compound	space group	case	theory	remark	electron band mass [m_0]
BaNiO8Se2	No. 148	-	PBEsol	doubtful	3.92
GeHfO3	No. 221	under 6 GPa	r²SCAN	-	0.29